molybdenum (Mo) (Im-3m), atomic Br adsorbate on the (110)-oriented surface, surface: vicinal (5 4 -1) (no reconstruction), step-edge direction: [1-11], terrace width: 11.5 Å, coverage: 1 Br per 8.1 Å of step, adsorption site: step, coordination: 2 step-edge Mo; r2SCAN+rVV10 on rescaled PBEsol geometries (remark: not checked against measurements); relative energy ΔE with respect to the most favorable terrace site -0.29 eV